| crystal | symmetry | theory | remark | lowest optical phonon at the zone centre (negative if imaginary) [cm⁻¹] |
|---|---|---|---|---|
| CrMo2Pt6Zn3 | Cmmm, #65 | SevenNet-l3i5 (machine-learned potential) | not the ground state | 48.18 |